DFT results

Compound & Space group & System & Theory & Remark & Result \\
\hline
WC-type NbN & P-6m2 & dilute Co solute & r²SCAN & it replaces Nb & solution energy E$_{sol}$ at solute saturation 2.00 eV; solute relaxation volume -3.1 Å³ per solute atom; magnetic moment m of the solute 1.6 Bohr magnetons \\
TmMn$_{12}$ & I$\bar{4}$m2, #119 & dilute Te dopant & r²SCAN & it replaces Mn & solution energy E$_{sol}$ at solute saturation 2.78 eV; solute relaxation volume 9.6 Å³ per solute atom \\
Ta$_{2}$Ge & Pnma, #62 & dilute Ga dopant & r²SCAN & it replaces Ge & solution energy E$_{sol}$ at solute saturation 0.17 eV; solute relaxation volume 0.2 Å³ per solute atom \\
alpha′-FeCo & - & dilute Mn dopant & r²SCAN & it replaces Fe & solution energy E$_{sol}$ at solute saturation -0.03 eV; solute relaxation volume 1.1 Å³ per solute atom; magnetic moment m of the solute 3.4 Bohr magnetons \\
Cr2AlC MAX phase & P63/mmc & dilute Ti solute & r²SCAN & it replaces Cr & solution energy E$_{sol}$ at solute saturation 0.98 eV; solute relaxation volume 3.6 Å³ per solute atom \\
Sc$_{2}$RuAl$_{3}$ & P6$_{3}$/mmc, #194 & dilute Si dopant & r²SCAN & it replaces Al & solution energy E$_{sol}$ at solute saturation 0.25 eV; solute relaxation volume -4.4 Å³ per solute atom \\
L10 NiPt & - & dilute Mg dopant & r²SCAN & it replaces Ni & solution energy E$_{sol}$ at solute saturation 0.37 eV; solute relaxation volume 4.6 Å³ per solute atom \\
B20 CoSi & P213 & dilute P solute & r²SCAN & it replaces Si & solution energy E$_{sol}$ at solute saturation 0.69 eV; solute relaxation volume -0.5 Å³ per solute atom \\
Gd$_{2}$BiO$_{2}$ & I4/mmm, #139 & dilute Al dopant & r²SCAN & it replaces Gd & solution energy E$_{sol}$ at solute saturation 0.91 eV; solute relaxation volume -7.5 Å³ per solute atom \\
Ca2RuO4 & P21/c & dilute Ta solute & r²SCAN & it replaces Ru & solution energy E$_{sol}$ at solute saturation 0.40 eV; solute relaxation volume 4.6 Å³ per solute atom \\
Cu3Au-type Mn$_{3}$Ge & - & dilute Sn dopant & r²SCAN & it replaces Ge & solution energy E$_{sol}$ at solute saturation 0.21 eV; solute relaxation volume 10.3 Å³ per solute atom \\
AlB2-type zirconium boride & - & dilute Zr-site Sr & r²SCAN & - & solution energy E$_{sol}$ at solute saturation 2.94 eV; solute relaxation volume 8.8 Å³ per solute atom \\
TiPt$_{8}$ & I4/mmm, #139 & dilute Mn dopant & r²SCAN & it replaces Ti & solution energy E$_{sol}$ at solute saturation -0.02 eV; solute relaxation volume -0.1 Å³ per solute atom; magnetic moment m of the solute 4.1 Bohr magnetons \\
Nb$_{2}$AlC MAX phase & P6$_{3}$/mmc, #194 & dilute Cu dopant & r²SCAN & it replaces Al & solution energy E$_{sol}$ at solute saturation 1.44 eV; solute relaxation volume 2.0 Å³ per solute atom \\
rocksalt vanadium(III) nitride & Fm$\bar{3}$m, #225 & dilute Al dopant & r²SCAN & it replaces V & solution energy E$_{sol}$ at solute saturation 0.65 eV; solute relaxation volume -1.1 Å³ per solute atom \\
NiPtZn3Sn2 & P63/mmc & dilute Al solute & r²SCAN & it replaces Sn & solution energy E$_{sol}$ at solute saturation 0.40 eV; solute relaxation volume -6.9 Å³ per solute atom \\